1. InGaZnO4 (P2/m), Ga on the Zn site paired with Zn on the Ga site, Ga and Zn ordered in rows, charge +1, spin 1/2, about C1 symmetry, nucleus: In with 6 O at 2.15 to 2.21 Å, 4.68 Å from the atom with the most spin: DD-PBE0 on HSE06 geometries quadrupolar coupling constant C_Q of ¹¹⁵In 143 MHz, atomic spin population (Voronoi partitioning) 0.000 electrons
2. bixbyite In2O3 (Ia-3), Cr on In's site, charge 0, spin 3/2, on the In site with 6 O at a mean 2.18 Å, about S6 symmetry, nucleus: In with 6 O at 2.13 to 2.23 Å, 3.31 Å from the atom with the most spin, mean of 6 alike: HSE quadrupolar coupling constant C_Q of ¹¹⁵In 123 MHz, EFG asymmetry parameter η 0.81, atomic spin population (Voronoi partitioning) 0.005 electrons, net s-electron spin within the atom's projector augmented-wave sphere 0.004 electrons, p-orbital spin population in the atom's PAW sphere 0.002 electrons